DFT results

Compound, Symmetry, System, Method, Remark, Result
LaAuO2, "R-3m, rhombohedral", under 12 GPa pressure, PET-OMAD-S (machine-learned potential), doubtful: it relaxed to a cell whose proportions differ from the given one's by over 8%, cell volume per atom 17 Å³/atom
BaB2SiTe6, "P1, triclinic", cell parameters taken from BaB2SiSe6, r2SCAN, -, lowest optical phonon frequency at Γ (imaginary shown as negative) 64.01 cm-1
Ga3AlP2As2, "R3m, rhombohedral", -, r2SCAN, -, low-frequency dielectric constant 12
Pt3Au2, P-3m1, -, AM05, -, "near-Fermi-level density of states (DOS, window half-width ≈ 0.2 eV) 0.980 states/eV per atom"
Hf2IrSi2, "Immm, orthorhombic", -, HSE06, without LO-TO splitting, top zone-centre optical mode 466 cm-1
CaPtFeSi2, "I-4m2, tetragonal", -, PBEsol, without LO-TO splitting, top zone-centre optical mode 422 cm-1
MnPt, "Pmma, orthorhombic", -, HSEsol, not the ground state; doubtful, lowest optical phonon frequency at Γ (imaginary shown as negative) 52.57 cm-1
CuAl4Si, I41/amd, -, SevenNet-0 (machine-learned potential), -, second-order elastic constant C44 23.66 GPa; polycrystalline Poisson's ratio ν (Hill average) 0.413